Formula	Symmetry	Case	Theory	Remark	Result
rhombohedral Sn2InAgLi4	R-3m, No. 166	-0.75% strain applied along the [11-20] axis	PBE	-	density of states within about 0.2 eV of the Fermi energy 0.332 states/eV per atom; strain energy 0.144 meV per atom; uniaxial stress σ (positive in tension) -0.273 GPa
orthorhombic sodium antimonide	Pmm2, No. 25	+1.6% strain applied along the [010] axis	SevenNet-l3i5 (machine-learned potential)	-	strain energy 0.728 meV per atom; uniaxial stress σ (positive in tension) 0.518 GPa
hexagonal MoWSe2Te2	P-6m2, No. 187	+0.75% (0001) biaxial strain	PBE+D3(BJ)	-	strain energy 1.368 meV per atom; mean in-plane normal stress in the tension-positive convention 1.399 GPa
rhombohedral FeRuBi2O6	R3, No. 146	-	MACE-MPA-0 (machine-learned potential)	not the ground state	modulus of rigidity (Hill average) 39.92 GPa; Hill Young's modulus E_H 106.0 GPa; elastic stiffness coefficient c11 172.9 GPa; elastic stiffness coefficient c12 101.8 GPa; elastic stiffness coefficient c13 69.61 GPa; elastic stiffness coefficient c33 122.8 GPa